DFT results

| crystal | case | functional | remark | segregation energy at the preferred site with respect to the substitutional position in bulk Ru (negative = exothermic) [eV] |
|---|---|---|---|---|
| hcp Ru (20-21)[1-210] symmetric tilt grain boundary containing Pd | areal solute density 1/0.72 nm⁻² | RPBE | the same calculation in r2SCAN missed its lab check | -0.55 |